Computed values

Si4 W3 Y2 (P2_1/c, No. 14) was studied in DFT-r2SCAN, where its formation energy equals -0.54 eV per atom. Within DFT-r2SCAN, La2 Pd2 Si1 (C2/c, No. 15) is found to have a formation energy of -0.87 eV per atom. Mg1 Zr8 (I4/mmm, No. 139) was studied in DFT-r2SCAN, where its formation energy equals 0.05 eV per atom. Within r2SCAN+U, O8 Si2 U1 Y1 (I-4m2, No. 119) is found to have a formation energy of -3.44 eV per atom. Within r2SCAN+rVV10, Ag1 Pu1 Rb1 Se3 (Cmcm, No. 63) is found to have a formation energy of -1.31 eV per atom. Within r2SCAN+rVV10, KSbSeS (C2) is found to have a formation energy of -0.83 eV per atom. C14H9O10S2Yb (P-1) was studied in r2SCAN+rVV10, where its formation energy equals -0.71 eV per atom. Nb3Co8Zn (R3m) was studied in DFT-r2SCAN, where its formation energy equals -0.05 eV per atom. Within DFT-r2SCAN, BaRuTaO6 (P312) is found to have a formation energy of -2.43 eV per atom. Within DFT-r2SCAN, TaNi9Ge2 (P4/mmm) is found to have a formation energy of -0.28 eV per atom. Ba1 La2 Se4 (Pnma, No. 62) was studied in r2SCAN+rVV10, where its formation energy equals -2.38 eV per atom. Within DFT-r2SCAN, As1 Pd5 Pt1 (P4/mmm, No. 123) is found to have a formation energy of -0.22 eV per atom. aluminium metaphosphate (P-3c1, No. 165) was studied in DFT-r2SCAN, where its formation energy equals -2.55 eV per atom. Within r2SCAN+rVV10, Cs1 Rb1 Sb1 Tl1 (Imm2, No. 44) is found to have a formation energy of -0.45 eV per atom. As1 Mn1 Nd1 O1 (P4/nmm, No. 129) was studied in DFT-r2SCAN, where its formation energy equals -2.11 eV per atom. VCrFe6 (Pm-3) was studied in DFT-r2SCAN, where its formation energy equals 0.03 eV per atom.